Computed values

TlNaTeBr4Cl2 (C2) by HSE06 hybrid DFT → theoretical band gap 2.85 eV
VW₃ (P4/mmm) by HSEsol+SOC → theoretical band gap 0.00 eV
PtPdSi4 (P4/mmm), at 15 GPa by HSE06 hybrid DFT → theoretical band gap 0.00 eV
RaBaSe2 (R-3m) by r2SCAN meta-GGA → theoretical band gap 2.50 eV
Cs₂YbCl₄ (I4/mmm), +1.5% biaxial strain in the (001) plane, other dimensions held by HSE06 hybrid DFT → theoretical band gap 2.75 eV
vanadyl arsenate (P4/nmm) by MN12-SX → theoretical band gap 3.77 eV
CsSnGaF₆ (P1) by CAM-B3LYP (remark: doubtful: this method may have relaxed the cell to another structure than the given one) → theoretical band gap 8.57 eV
phosphorus pentafluoride (P6₃/mmc), at 1 GPa by HSE06+D3 → theoretical band gap 10.11 eV